Computed values

NiSn (Pbam, No. 55) by DFT (r2SCAN) => imaginary dielectric function ε$_{2}$ (interband only) at 0.5 eV 56, imaginary dielectric function ε$_{2}$ (interband only) at 0.75 eV 35, imaginary dielectric function ε$_{2}$ (interband only) at 1 eV 29, imaginary dielectric function ε$_{2}$ (interband only) at 1.25 eV 24, imaginary dielectric function ε$_{2}$ (interband only) at 1.5 eV 21, imaginary dielectric function ε$_{2}$ (interband only) at 2 eV 17